We ran transition-state theory on rev-vdW-DF2//r2SCAN+rVV10 on MoF6 adsorbed on (2×1) oxygen-covered Mo(110) surface (½ ML in threefold sites) (1.12 nm² cell) (remark: not checked against measurements; includes a rearrangement of the surface) and found that its E$_{a}$(molecular desorption, 250 °C) in the Arrhenius rate law is 1.42 eV, its log10 k$_{des}$ (k$_{des}$ in s⁻¹) for desorption of the intact molecule at 150 °C is -0.8, its log10 k$_{des}$ (k$_{des}$ in s⁻¹) for desorption of the intact molecule at 250 °C is 2.4, its log10 k$_{des}$ (k$_{des}$ in s⁻¹) for desorption of the intact molecule at 350 °C is 4.6 and its log10 k$_{des}$ (k$_{des}$ in s⁻¹) for desorption of the intact molecule at 450 °C is 6.2.
When dicarbonyl(methylcyclopentadienyl)(nitrosyl)molybdenum adsorbed on a full inhibitor layer of acetic acid (bound by AcOH + OH* → C2H3O2* + H2O; 3.4 per nm²) on a-SiO$_{2}$ (4.1 OH/nm²) (1.45 nm² cell) is calculated with transition-state theory on optB88-vdW//r2SCAN+rVV10 (remark: not checked against measurements; one patch of a glass that a learned potential made; the slab has a lower form; with estimated vibrations), the E$_{a}$(molecular desorption, 250 °C) in the Arrhenius rate law is 0.85 eV, the log10 k$_{des}$ (k$_{des}$ in s⁻¹) for desorption of the intact molecule at 150 °C is 7.7, the log10 k$_{des}$ (k$_{des}$ in s⁻¹) for desorption of the intact molecule at 250 °C is 9.7 and the log10 k$_{des}$ (k$_{des}$ in s⁻¹) for desorption of the intact molecule at 350 °C is 11.0.
When tetrakis(dimethylamido)hafnium adsorbed on a full inhibitor layer of (dimethylamino)trimethylsilane (bound by SiMe3(NMe2) → SiC5H14N* + ½ H2; 2.0 per nm²), less one molecule per cell, on clean Rh(111) (0.99 nm² cell) is calculated with transition-state theory on r2SCAN+rVV10 (remark: not checked against measurements; r2SCAN+rVV10's magnetism here may be an artefact; with estimated vibrations), the E$_{a}$(molecular desorption, 250 °C) in the Arrhenius rate law is 1.15 eV, the log10 of the frequency factor for molecular desorption in s⁻¹ at 250 °C is 19.1, the log10 k$_{des}$ (k$_{des}$ in s⁻¹) for desorption of the intact molecule at 150 °C is 5.3, the log10 k$_{des}$ (k$_{des}$ in s⁻¹) for desorption of the intact molecule at 250 °C is 8.0 and the log10 k$_{des}$ (k$_{des}$ in s⁻¹) for desorption of the intact molecule at 350 °C is 9.8.
We ran transition-state theory on HSE06-D3(BJ)//r2SCAN+rVV10 on tricarbonyl(trimethylenemethane)ruthenium adsorbed on a full inhibitor layer of pyridine (bound by pyridine → C5H4N* + H*; 2.0 per nm²), less one molecule per cell, on native oxide of molybdenum, modeled as amorphous MoO$_{3}$ with 4.1 OH per nm² (1.46 nm² cell) (remark: not checked against measurements; one patch of a glass that a learned potential made; with estimated vibrations) and found that its E$_{a}$(molecular desorption, 250 °C) in the Arrhenius rate law is 0.68 eV, its log10 k$_{des}$ (k$_{des}$ in s⁻¹) for desorption of the intact molecule at 150 °C is 9.5, its log10 k$_{des}$ (k$_{des}$ in s⁻¹) for desorption of the intact molecule at 250 °C is 11.1 and its log10 k$_{des}$ (k$_{des}$ in s⁻¹) for desorption of the intact molecule at 350 °C is 12.1.
We ran transition-state theory on rev-vdW-DF2//r2SCAN+rVV10 on H2O adsorbed on a full inhibitor layer of butanoic acid (bound by nPrCOOH + NH2* → C4H7O2* + NH3; 4.3 per nm²) on amorphous Si$_{3}$N$_{4}$ with 4.3×10¹⁴ cm⁻² NH$_{2}$ and 4.3×10¹⁴ cm⁻² NH (1.16 nm² cell) (remark: r2SCAN+rVV10 missed its lab check on layers' densities and losses; one patch of a glass that a learned potential made; the slab has a lower form) and found that its E$_{a}$(molecular desorption, 250 °C) in the Arrhenius rate law is 0.50 eV, its log10 k$_{des}$ (k$_{des}$ in s⁻¹) for desorption of the intact molecule at 150 °C is 10.0, its log10 k$_{des}$ (k$_{des}$ in s⁻¹) for desorption of the intact molecule at 250 °C is 11.1, its log10 k$_{des}$ (k$_{des}$ in s⁻¹) for desorption of the intact molecule at 350 °C is 11.9 and its log10 k$_{des}$ (k$_{des}$ in s⁻¹) for desorption of the intact molecule at 450 °C is 12.4.
When MoCl5 adsorbed on a full inhibitor layer of aniline (bound by aniline → C6H6N* + ½ H2; 2.4 per nm²), less one molecule per cell, on clean Ta(110) (1.23 nm² cell) is calculated with transition-state theory on rev-vdW-DF2//r2SCAN+rVV10 (remark: not checked against measurements; with estimated vibrations), the E$_{a}$(molecular desorption, 400 °C) in the Arrhenius rate law is 6.48 eV, the log10 k$_{des}$ (k$_{des}$ in s⁻¹) for desorption of the intact molecule at 250 °C is -43.5, the log10 k$_{des}$ (k$_{des}$ in s⁻¹) for desorption of the intact molecule at 400 °C is -29.5 and the log10 k$_{des}$ (k$_{des}$ in s⁻¹) for desorption of the intact molecule at 550 °C is -20.7.
When MoCl5 adsorbed on a full inhibitor layer of 1,3-diisopropylimidazol-2-ylidene (bound by IiPr → C9H15N2* + ½ H2; 1.7 per nm²), less one molecule per cell, on bare TiN(100) (1.78 nm² cell) is calculated with transition-state theory on rev-vdW-DF2//r2SCAN+rVV10 (remark: not checked against measurements; its electronic state is in doubt; with estimated vibrations), the E$_{a}$(molecular desorption, 400 °C) in the Arrhenius rate law is 5.72 eV, the log10 k$_{des}$ (k$_{des}$ in s⁻¹) for desorption of the intact molecule at 250 °C is -35.9, the log10 k$_{des}$ (k$_{des}$ in s⁻¹) for desorption of the intact molecule at 400 °C is -23.6 and the log10 k$_{des}$ (k$_{des}$ in s⁻¹) for desorption of the intact molecule at 550 °C is -15.8.
We ran transition-state theory on optB88-vdW//r2SCAN+rVV10 on MoO2Cl2 adsorbed on a full inhibitor layer of aniline (bound by aniline → C6H6N* + ½ H2; 2.7 per nm²), less one molecule per cell, on bare W(110) (1.48 nm² cell) (remark: not checked against measurements; with estimated vibrations) and found that its E$_{a}$(molecular desorption, 400 °C) in the Arrhenius rate law is 5.08 eV, its log10 k$_{des}$ (k$_{des}$ in s⁻¹) for desorption of the intact molecule at 250 °C is -30.9, its log10 k$_{des}$ (k$_{des}$ in s⁻¹) for desorption of the intact molecule at 400 °C is -20.0 and its log10 k$_{des}$ (k$_{des}$ in s⁻¹) for desorption of the intact molecule at 550 °C is -13.1.
When HfCl4 adsorbed on rutile SnO$_{2}$(110), hydroxylated (terminal OH: 4.7 nm⁻², bridging OH: 4.7 nm⁻²) (1.29 nm² cell) is calculated with transition-state theory on ωB97M-V//r2SCAN+rVV10 (remark: not checked against measurements; sensitive to the slab's thickness), the E$_{a}$(molecular desorption, 250 °C) in the Arrhenius rate law is 2.06 eV, the log10 k$_{des}$ (k$_{des}$ in s⁻¹) for desorption of the intact molecule at 150 °C is -7.8, the log10 k$_{des}$ (k$_{des}$ in s⁻¹) for desorption of the intact molecule at 250 °C is -3.1, the log10 k$_{des}$ (k$_{des}$ in s⁻¹) for desorption of the intact molecule at 350 °C is 0.1 and the log10 k$_{des}$ (k$_{des}$ in s⁻¹) for desorption of the intact molecule at 450 °C is 2.3.
When MoO2Cl2 adsorbed on a full inhibitor layer of aniline (bound by aniline → C6H6N* + ½ H2; 3.7 per nm²) on bare Cu(110) (1.08 nm² cell) is calculated with transition-state theory on rev-vdW-DF2//r2SCAN+rVV10 (remark: not checked against measurements; it binds more strongly between the inhibitors; rates may be too high at low temperature; with estimated vibrations), the E$_{a}$(molecular desorption, 400 °C) in the Arrhenius rate law is 0.45 eV, the log10 k$_{des}$ (k$_{des}$ in s⁻¹) for desorption of the intact molecule at 250 °C is 12.1 and the log10 k$_{des}$ (k$_{des}$ in s⁻¹) for desorption of the intact molecule at 400 °C is 13.1.
When trimethylindium adsorbed on a full inhibitor layer of butanethiol (bound by BuSH + OH* → C4H9S* + H2O; 3.3 per nm²) on a-HfO$_{2}$ (6.7 OH/nm²) (1.19 nm² cell) is calculated with transition-state theory on HSE06-D3(BJ)//r2SCAN+rVV10 (remark: not checked against measurements; one patch of a glass that a learned potential made; with estimated vibrations), the E$_{a}$(molecular desorption, 250 °C) in the Arrhenius rate law is 0.94 eV, the log10 k$_{des}$ (k$_{des}$ in s⁻¹) for desorption of the intact molecule at 150 °C is 7.8, the log10 k$_{des}$ (k$_{des}$ in s⁻¹) for desorption of the intact molecule at 250 °C is 9.9 and the log10 k$_{des}$ (k$_{des}$ in s⁻¹) for desorption of the intact molecule at 350 °C is 11.4.
We ran transition-state theory on optB88-vdW//r2SCAN+rVV10 on Mo(C6H6)2 adsorbed on distorted bare cubic TaN(100) surface (1.54 nm² cell) (remark: not checked against measurements; a lower, reacted state exists; a structure isn't fully relaxed; its electronic state is in doubt; the ideal slab's distortion is peculiar to this cell) and found that its E$_{a}$(molecular desorption, 250 °C) in the Arrhenius rate law is 0.93 eV, its log10 k$_{des}$ (k$_{des}$ in s⁻¹) for desorption of the intact molecule at 150 °C is 5.5, its log10 k$_{des}$ (k$_{des}$ in s⁻¹) for desorption of the intact molecule at 250 °C is 7.6, its log10 k$_{des}$ (k$_{des}$ in s⁻¹) for desorption of the intact molecule at 350 °C is 9.0 and its log10 k$_{des}$ (k$_{des}$ in s⁻¹) for desorption of the intact molecule at 450 °C is 10.0.
When MoCl5 adsorbed on a full inhibitor layer of phenylphosphonic acid (bound by PhPO3H2 + OH* → PC6H6O3* + H2O; 3.6 per nm²), less one molecule per cell, on a-Al$_{2}$O$_{3}$ (7.2 OH/nm²) (1.11 nm² cell) is calculated with transition-state theory on r2SCAN+rVV10 (remark: not checked against measurements; one patch of a glass that a learned potential made; the reference layer relaxed to a lower form; the slab has a lower form; with estimated vibrations), the E$_{a}$(molecular desorption, 400 °C) in the Arrhenius rate law is 1.13 eV, the log10 of the frequency factor for molecular desorption in s⁻¹ at 400 °C is 19.3, the log10 k$_{des}$ (k$_{des}$ in s⁻¹) for desorption of the intact molecule at 250 °C is 8.4, the log10 k$_{des}$ (k$_{des}$ in s⁻¹) for desorption of the intact molecule at 400 °C is 10.8 and the log10 k$_{des}$ (k$_{des}$ in s⁻¹) for desorption of the intact molecule at 550 °C is 12.3.
We ran transition-state theory on optB88-vdW//r2SCAN+rVV10 on tricarbonyl(trimethylenemethane)ruthenium adsorbed on a full inhibitor layer of diethyl disulfide (bound by Et2S2 → 2 C2H5S*; 2.5 per nm²), less one molecule per cell, on clean Ru(0001) (1.57 nm² cell) (remark: not checked against measurements; with estimated vibrations) and found that its E$_{a}$(molecular desorption, 250 °C) in the Arrhenius rate law is 1.44 eV, its log10 k$_{des}$ (k$_{des}$ in s⁻¹) for desorption of the intact molecule at 150 °C is 1.1, its log10 k$_{des}$ (k$_{des}$ in s⁻¹) for desorption of the intact molecule at 250 °C is 4.4 and its log10 k$_{des}$ (k$_{des}$ in s⁻¹) for desorption of the intact molecule at 350 °C is 6.6.
We ran transition-state theory on HSE06-D3(BJ)//r2SCAN+rVV10 on MoCl5 adsorbed on a full inhibitor layer of butylphosphonic acid (bound by BuPO3H2 → PC4H10O3* + H*; 2.8 per nm²), less one molecule per cell, on (0001) surface of wurtzite CoO bearing 5.7 bridging OH groups per square nanometre, representing cobalt native oxide (1.40 nm² cell) (remark: not checked against measurements; its electronic state is in doubt; with estimated vibrations) and found that its E$_{a}$(molecular desorption, 400 °C) in the Arrhenius rate law is 1.74 eV, its log10 k$_{des}$ (k$_{des}$ in s⁻¹) for desorption of the intact molecule at 250 °C is 0.9, its log10 k$_{des}$ (k$_{des}$ in s⁻¹) for desorption of the intact molecule at 400 °C is 4.7 and its log10 k$_{des}$ (k$_{des}$ in s⁻¹) for desorption of the intact molecule at 550 °C is 7.0.
We ran transition-state theory on optB88-vdW//r2SCAN+rVV10 on MoCl5 adsorbed on a full inhibitor layer of butanal (bound by butanal → C4H7O* + ½ H2; 6.1 per nm²) on clean Co(0001) (1.47 nm² cell) (remark: not checked against measurements; the adsorbed precursor is ionized, so this holds only at about one per cell; with estimated vibrations) and found that its E$_{a}$(molecular desorption, 400 °C) in the Arrhenius rate law is 0.93 eV, its log10 k$_{des}$ (k$_{des}$ in s⁻¹) for desorption of the intact molecule at 250 °C is 7.9, its log10 k$_{des}$ (k$_{des}$ in s⁻¹) for desorption of the intact molecule at 400 °C is 9.9 and its log10 k$_{des}$ (k$_{des}$ in s⁻¹) for desorption of the intact molecule at 550 °C is 11.1.